Computed values

Crystal, System, Theory, Bader charge of the reacting Ru atom at the transition state [e], Bader charge of the reacting C atom at the transition state [e], Bader charge of the reacting H atom at the transition state [e]
clean Ru(0001), "reaction Ru(EtCp)(dmpd) → C14H19Ru* + H* (by C-H scission; Ru(EtCp)(dmpd) = (2,4-dimethylpentadienyl)(ethylcyclopentadienyl)ruthenium) at a full inhibitor layer of aniline (bound by aniline → C6H6N* + ½ H2; 1.9 per nm²), less one molecule per cell,, 1.57 nm² supercell", r2SCAN+rVV10, 0.05, -0.30, 0.00